formula  space group  case  method  calculated direct band gap [eV]
ZrTiGe2O8  Immm  -  evGW0@r2SCAN  3.512
BaS₄Sn₂Sr  P2/m  keeping the BaSrSn₂Se₄ lattice  OFR2  1.365